Calculated properties

a parallel-oriented WSe$_{2}$ bilayer during a lateral shift of its top layer from AbA BcB to AbA CaC stacking (P = 2 GPa along the layer normal, ABC notation starting at the bottom, uppercase for anion sites) was studied in HSE06-D3(BJ) on r2SCAN+rVV10 geometries (remark: not checked against measurements), where its change in the electrostatic potential offset (upper vacuum plateau minus lower) equals 141.3 mV and its half the magnitude of the change in 2D out-of-plane polarization on switching equals 0.626 pC/m.